When gold-197 Mössbauer spectra of La3IrAu (Pnma) is calculated with r2SCAN meta-GGA, the quadrupole splitting (Au) is -2.31 mm/s, the field gradient Vzz (Au) is -20.6 ×10²¹ V/m² and the field gradient's asymmetry (Au) is 0.59.
When gold-197 Mössbauer spectra of ZrPt2Au (I4/mmm) is calculated with r2SCAN meta-GGA, the quadrupole splitting (Au) is -1.78 mm/s, the field gradient Vzz (Au) is -16.8 ×10²¹ V/m² and the field gradient's asymmetry (Au) is 0.00.